Tricarbonyl(cycloheptatriene)molybdenum adsorbed on a full inhibitor layer of pyridine (bound by pyridine → C5H4N* + ½ H2; 4.7 per nm²) on clean W(110) surface (slab cell with a surface area of 1.48 nm²) was studied in optB88-vdW//r²SCAN+rVV10 (remark: not checked against measurements), where its molecular adsorption energy (negative if bound) equals -0.76 eV.

Within r²SCAN+rVV10, a hydroxylated monoclinic HfO2(-111) slab with a terminal OH density of 2.3 nm⁻² and a bridging OH density of 2.3 nm⁻² (slab cell with a surface area of 1.31 nm²) (remark: the reference surface relaxed to a lower form) is found to have a slab HOMO energy vs. vacuum of -6.82 eV and a LUMO energy of the slab relative to the vacuum level of -1.99 eV.

The reaction Mo(cht)(CO)3 → Mo(cht)(CO)2* + CO* (Mo(cht)(CO)3 = tricarbonyl(cycloheptatriene)molybdenum) at a full inhibitor layer of acetylacetone (enol) (bound by Hacac → C5H7O2* + ½ H2; 3.4 per nm²) on clean TiN(100) (slab cell with a surface area of 1.78 nm²) was studied in r²SCAN+rVV10 (remark: not checked against measurements; from a constrained structure, not a true saddle; its electronic state is in doubt), where its energy barrier with respect to the adsorbed state equals 4.23 eV.

Within rev-vdW-DF2//r²SCAN+rVV10, the reaction Ru(tmm)(CO)3 → Ru(tmm)(CO)2* + CO* (Ru(tmm)(CO)3 = tricarbonyl(trimethylenemethane)ruthenium) at a full inhibitor layer of (tert-butyl)(dimethylamino)dimethylsilane (bound by SiMe2(tBu)(NMe2) → SiC8H20N* + ½ H2; 1.9 per nm²) on clean Ru(0001) surface (slab cell with a surface area of 1.57 nm²) (remark: not checked against measurements; the inhibitors move aside, over an unknown barrier) is found to have an energy change of reaction from isolated reactants to adsorbed products of -1.56 eV.

Within transition-state theory on ωB97M-V//r²SCAN+rVV10, the reaction Mo(CO)3(cht·H)* + H2 → MoH(CO)3(cht·H)* + H* (with that H on an atom that held the fragment) on methylated amorphous SiO2 (a model of SiOCH), with 2.8 Si-CH3 and 1.4 OH per nm², carrying the product of O-H* + Mo(cht)(CO)3 → O-Mo(CO)3(cht·H)* (1.45 nm² cell, gas at 10 Pa) (remark: not checked against measurements; a higher saddle may lie on the way; one patch of a glass that a learned potential made; the precursor's own reaction is doubtful; the slab may have a lower form; with estimated vibrations) is found to have a log10 of the rate constant from the adsorbed state in s⁻¹ at 250 °C of -2.1.